Co2AlSi [Fm-3m]
functional: r²SCAN
average volume per atom: 10.8 Å3/atom

Li2Ti3Pd2AuInAl2 [P3m1]
functional: B3LYP
site magnetic moment (max.): 1.06 Bohr magnetons
magnetic polarization J: 0.00 T

Hf3TiNi2 [Fd-3m]
functional: r²SCAN
bulk modulus K: 142 GPa

AlWO4 [C2/m]
functional: r2SCAN+U
E_form: -2.67 eV atom⁻¹

Be2GeO4 [I-4]
functional: Boltzmann equation in r2SCAN
off-diagonal fraction κ_OD/κ_L at 300 K (BTE, r2SCAN): 0.17 %
κ_ph anisotropy ratio (max/min, 300 K, r2SCAN-BTE): 1.14
minimum over directions of the lattice thermal conductivity κ_l at 300 K from r2SCAN Boltzmann transport: 51.92 W/mK
mean relative phonon linewidth at 300 K (BTE, r2SCAN): 0.40 %
mean κ_lat at T = 300 K obtained by solving the phonon Boltzmann equation with r2SCAN force constants: 56.66 W/mK

Na2PdH6 [Fm-3m], carriers: electrons, per-atom: 0.1
functional: r²SCAN
superconducting critical temperature T_c with 0.1 added electrons per atom in r2SCAN: 33.3 K
r2SCAN superconducting transition temperature from anisotropic theory with 0.1 added electrons per atom: 39.6 K
r2SCAN λ_ep at 0.1 e⁻/atom doping: 0.78
α²F-weighted log-average phonon energy from r2SCAN with 0.1 excess electrons per atom: 69.5 meV

BeIn2S4 [Fd-3m]
functional: r2SCAN+rVV10
D_calc: 4.43 g/cm3
decomposition energy (negative if stable): 76 meV per atom
cohesive energy per atom: 3.90 eV atom⁻¹

Sc3InO2 [Pmmn]
functional: r²SCAN
ratio of the two largest principal plasma energies (smaller/larger): 0.54
solar absorptance α_s (flat surface): 52 %
daylight transmittance at a film thickness of 10 nm: 25 %
−ε_1/ε_2 at 633 nm: 0.00
spectral reflectance at 633 nm: 46 %
633 nm reflectivity contrast between light polarizations: 5 points

PbTi2GeO6 [R3]
functional: r²SCAN
r2SCAN-calculated ε_inf: 5.50

MgSnN2 [Pbam]
functional: HSE06
E_form: -0.31 eV atom⁻¹

LuSe2 [P4/nmm]
functional: r²SCAN
ratio of the two largest principal plasma energies (smaller/larger): 1
solar absorptance α_s (flat surface): 46 %
−ε_1/ε_2 at 1064 nm: 6.11
spectral reflectance at 1064 nm: 72 %
1064 nm reflectivity contrast between light polarizations: 69 points

CuAl4BSe8 [F-43m]
functional: r²SCAN
slope of wavenumber versus pressure for the highest mode at the Brillouin zone centre: 6.35 cm⁻¹ per GPa
mode Grüneisen parameter γ_i for the highest zone-centre optical mode: 1.16
dω/dP of the highest Raman-active mode: 6.35 cm⁻¹ per GPa
lowest mode Grüneisen parameter among Γ-point phonons above 50 cm⁻¹: 0.27
B (hydrostatic compression): 80 GPa
highest Γ-point phonon frequency without LO–TO splitting: 438 1/cm

Cs2Ge2Te5 [P213]
functional: r2SCAN+rVV10
shear modulus G: 4 GPa
Young's modulus: 11 GPa

CsCo2As2 [P-3m1]
functional: r²SCAN
average volume per atom: 22.6 Å3/atom

Li2Rh2H3 (100) [Cmmm]
functional: r²SCAN
surface energy: 1.15 J/m2

Th5AlSi2 [I4/mcm]
functional: r²SCAN
average volume per atom: 27.0 Å3/atom